compound, system, theory, remark, result
gaseous InCl2(NH3), name: amminedichloroindium, ωB97M-V//ωB97X-D3(BJ), -, energy change on structural relaxation of the cation after vertical ionization -1.16 eV; energy of the optimised anion relative to the vertically formed anion -0.79 eV
gaseous Ni(C2H4), name: (ethylene)nickel, ωB97M-V//ωB97X-D3(BJ), -, energy change on structural relaxation of the cation after vertical ionization -0.27 eV
gaseous ScCl2(NEtMe), name: dichloro(ethylmethylamido)scandium, ωB97M-V//ωB97X-D3(BJ), -, "energy of the optimised, rearranged cation relative to the vertically ionised molecule -0.78 eV; energy of the optimised anion relative to the vertically formed anion -0.26 eV"
gaseous Si(NHMe), name: (methylamido)silicon, ωB97M-V//ωB97X-D3(BJ), -, energy change on structural relaxation of the cation after vertical ionization -0.07 eV
gaseous GeMe2(NMe2), name: (dimethylamido)dimethylgermanium, ωB97M-V//ωB97X-D3(BJ), -, energy change on structural relaxation of the cation after vertical ionization -1.05 eV; energy of the optimised anion relative to the vertically formed anion -0.65 eV
gaseous GeHF3, name: trifluorogermane, ωB97M-V//ωB97X-D3(BJ), -, energy change on structural relaxation of the cation after vertical ionization -0.88 eV
gaseous Al(acac)3, name: tris(acetylacetonato)aluminium, ωB97M-V//ωB97X-D3(BJ), -, energy change on structural relaxation of the cation after vertical ionization -0.54 eV
gaseous InCl2, name: indium dichloride, ωB97M-V//ωB97X-D3(BJ), -, energy change on structural relaxation of the cation after vertical ionization -1.04 eV; energy of the optimised anion relative to the vertically formed anion -0.60 eV
gaseous [CuCl]2, name: copper monochloride dimer, ωB97M-V//ωB97X-D3(BJ), -, energy change on structural relaxation of the cation after vertical ionization -0.31 eV; ΔE for anion relaxation from the neutral geometry to a rearranged structure -1.09 eV
gaseous n-C3F7I, name: heptafluoro-1-iodopropane, ωB97M-V//ωB97X-D3(BJ), -, energy change on structural relaxation of the cation after vertical ionization -0.30 eV; energy of the optimised anion relative to the vertically formed anion -1.28 eV
gaseous AlH(SMe), name: hydrido(methanethiolato)aluminium, ωB97M-V//ωB97X-D3(BJ), -, energy change on structural relaxation of the cation after vertical ionization -0.82 eV; energy of the optimised anion relative to the vertically formed anion -0.40 eV
gaseous MnCl(CO)5, name: pentacarbonylchloromanganese, ωB97M-V//ωB97X-D3(BJ), a ground state's spin is unsure, energy change on structural relaxation of the cation after vertical ionization -0.47 eV
gaseous AlMe2(OCH2CF3), "name: dimethyl(2,2,2-trifluoroethoxo)aluminium", ωB97M-V//ωB97X-D3(BJ), -, "energy of the optimised, rearranged cation relative to the vertically ionised molecule -1.15 eV"
gaseous SeS, name: selenium monosulfide, ωB97M-V//ωB97X-D3(BJ), -, energy change on structural relaxation of the cation after vertical ionization -0.10 eV; energy of the optimised anion relative to the vertically formed anion -0.16 eV
gaseous WI6, name: tungsten hexaiodide, ωB97M-V//ωB97X-D3(BJ), the neutral has a lower form, "energy of the optimised, rearranged cation relative to the vertically ionised molecule -1.77 eV; energy of the optimised anion relative to the vertically formed anion -0.21 eV"
gaseous SiH2(OiPr), name: dihydrido(isopropoxo)silicon, ωB97M-V//ωB97X-D3(BJ), -, energy change on structural relaxation of the cation after vertical ionization -1.09 eV; energy of the optimised anion relative to the vertically formed anion -0.73 eV
gaseous InF2Cl, name: chlorodifluoroindium, ωB97M-V//ωB97X-D3(BJ), -, energy change on structural relaxation of the cation after vertical ionization -0.80 eV; energy of the optimised anion relative to the vertically formed anion -1.19 eV
gaseous ZnEt2(PMe3), name: diethyl(trimethylphosphine)zinc, ωB97M-V//ωB97X-D3(BJ), -, energy change on structural relaxation of the cation after vertical ionization -0.98 eV
gaseous MoCl(PMe3)2, name: chlorobis(trimethylphosphine)molybdenum, ωB97M-V//ωB97X-D3(BJ), -, energy change on structural relaxation of the cation after vertical ionization -0.41 eV; energy of the optimised anion relative to the vertically formed anion -0.24 eV
gaseous Si3H8, name: trisilane, ωB97M-V//ωB97X-D3(BJ), -, energy change on structural relaxation of the cation after vertical ionization -0.82 eV
gaseous GeN, name: germanium mononitride, ωB97M-V//ωB97X-D3(BJ), -, energy change on structural relaxation of the cation after vertical ionization -0.34 eV; energy of the optimised anion relative to the vertically formed anion -0.09 eV
gaseous CrCp2, name: bis(cyclopentadienyl)chromium, ωB97M-V//ωB97X-D3(BJ), -, energy change on structural relaxation of the cation after vertical ionization -0.12 eV
gaseous SiMe3(NH2), name: aminotrimethylsilane, ωB97M-V//ωB97X-D3(BJ), -, energy change on structural relaxation of the cation after vertical ionization -0.46 eV
gaseous BFBr2, name: dibromofluoroborane, ωB97M-V//ωB97X-D3(BJ), -, energy change on structural relaxation of the cation after vertical ionization -0.35 eV